Calculated properties

* rhombohedral Mg₃Rh₃Bi [R-3m, no. 166]: DFT (r2SCAN) E_form -0.42 eV per atom
* hexagonal Ta₂Mo₃Si [P6₃/mmc, no. 194], (0001)-oriented surface: r²SCAN+rVV10 workfunction 4.13 eV
* tetragonal Zn₂SiSe₄ [I-4, no. 82]: DFT (r2SCAN) calculated E_g (direct) 2.26 eV
* Hf2V3Co [P63/mmc]: DFT (r2SCAN) mass density 10.19 g/cm^3, formation energy with respect to competing phases 14 meV per atom, cohesive energy E_c 5.38 eV per atom, DOS(E_F) 0.72 per eV per atom